## cubic perovskite potassium niobium oxide
PBE0@PBE results
calculated band gap: 4.09 eV

## RuCoNiSi6 (space group P3m1)
SevenNet-l3i5 (machine-learned potential) results
elastic constant C44: 34.09 GPa

## Ga4Sb3P (space group P-43m), +0.5% biaxial strain in the (001) plane
GGA-PBEsol results
volume: 26.2 Å³/atom

## MnFe2 (space group C2/m)
GGA-PBEsol results
density of states within about 0.4 eV of the Fermi level: 1.161 states/eV per atom
largest spin moment on one atom: 1.449 μB

## CoSnH3 (space group Cmcm), +3% uniaxial strain along [001]
PBE+D3(BJ) results
volume: 10.2 Å³/atom

## K2Bi2Ni2O7 (space group P-3m1)
r²SCAN results
net moment: 0.00 μB/atom

## WHfCN (space group R3m)
GGA-PBEsol results
energy of formation: -0.82 eV/atom

## Hf2Ti3VN6 (space group Cm), ε_[001] = +0.5%, uniaxial
GGA-PBEsol results
volume: 10.0 Å³/atom